Pb2TiZrO6 (P4/mmm, #123) / PBEsol / mean atomic volume: 13.1 Å³ per atom
Bi2Te2Se (R-3m, #166) / PET-OMat-S+D3(BJ) (machine-learned potential) / mean atomic volume: 31.6 Å³ per atom
NiSi3P4 (I-42m, #121), external pressure of 4 GPa / PBE / change in cell volume: -3.485 %
NaFeV2O7 (P2/c, #13) / PBE+U / mean atomic volume: 13.0 Å³ per atom
CsCl-type SiRu (Pm-3m) / PBE / ρ_calc: 8.475 g/cm^3 / ⟨dNN⟩: 2.543 Å / cell length a: 2.936 Å / average Si-site bond length (8 nearest neighbors): 2.543 Å; vs expt.: density = 8.5 g/cm³ (β, B2), a = 2.9 Å (α, CsCl type)
paraelectric LiNbO3 (R-3c) / SevenNet-l3i5+D3(BJ) (machine-learned potential) / energy relative to the R-3 phase: 4.61 meV/atom
ordered GaSe0.25S0.75 (P3m1, #156), -2.4% (0001) biaxial strain / r2SCAN+D3(BJ) / mean atomic volume: 21.6 Å³ per atom
Ru2Ir3Si10 (I4/mmm, #139), in the unit cell of Ru2Co3Si10 / LDA / ⟨dNN⟩: 2.343 Å / average Ir-site bond length (8 nearest neighbors): 2.355 Å
KLiNb2O6 (C2, #5), +1.6% (001) biaxial strain / r²SCAN / calculated smallest direct gap: 3.889 eV
Pt3SSe5 (P3m1, #156) / MACE-MPA-0 (machine-learned potential) (remark: doubtful: it includes the strain energy of another functional's geometry) / formation energy: -0.33 eV atom⁻¹
ordered Ga0.5In0.5As (P3m1, #156), in the unit cell of GaInP2 / PBE0 / calculated Eg: 1.80 eV; vs expt.: Ga0.5In0.5As (alloy): band gap = 0.8 eV (polycrystal, 100 K, direct, n = 5e16 to 2.5e18 cm-3, photoconductivity)
Bi4Te3SSe2 (Pm, #6), uniaxial strain ε = -3% along [001] / PBE+D3(BJ) / calculated smallest direct gap: 0.537 eV